Al5GaN6 (space group Amm2) by HSE06@PBE => calculated min. direct gap 4.157 eV
InBP2 (space group R3m) by PBE+D3(BJ) (remark: doubtful: it includes the strain energy of another functional's geometry) => formation energy per atom 0.15 eV per atom
Fe2AsCl (space group P-6m2) by GGA-PBEsol => mass density 5.989 g/cc, average distance from each atom to its closest neighbor 2.386 Å, length of lattice vector a 3.564 Å
Mg3Cd2Zn3O8 (space group P3m1), -1.5% uniaxial strain along [1-100] by GGA-PBE => reciprocal of the direction-averaged inverse hole effective mass 0.736 m_e, strain energy 0.981 meV/atom, σ_uniaxial (tensile > 0) -1.485 GPa
AlBN2 (space group P3m1), -1.5% biaxial strain in the (0001) plane by GGA-PBEsol => calculated Eg 3.12 eV
GeBiSbS4 (space group R3m) by MACE-MPA-0 (machine-learned potential) (remark: doubtful: it includes the strain energy of another functional's geometry) => formation energy per atom -0.22 eV per atom
ordered Cd0.5Zn0.5O (space group Cm), under biaxial strain of -4.5% in the (001) plane by r²SCAN (remark: doubtful) => strain energy 23.34 meV/atom
Al6Sb5As (space group Pm) by PET-OMAD-S (machine-learned potential) => lowest zone-centre optic mode frequency (negative when imaginary) 45.81 1/cm